Simulation summary

* orthorhombic Pca2_1 HfO$_{2}$ with Y and Sc on 6.25% and 6.25% of the cation sites and compensating V_O on 3.12% of the O sites, stress-free, one quasi-random Hf28Y2Sc2O62 cell, single domain, axis 1 the long one and 3 along the polarization as counted from fluorite: r²SCAN+rVV10 (remark: not checked against measurements) elastic constant C44 83 GPa, elastic constant C55 79 GPa, elastic constant C66 112 GPa
* polar o-HfO$_{2}$ co-doped on the cation sublattice with Al (6.25%) and Nb (6.25%), (001) film at -2% biaxial strain, one quasi-random Hf28Al2Nb2O64 cell, single domain, axis 1 the long one and 3 along the polarization as counted from fluorite: LDA (remark: not checked against measurements) elastic constant C44 95 GPa, elastic constant C55 99 GPa, elastic constant C66 126 GPa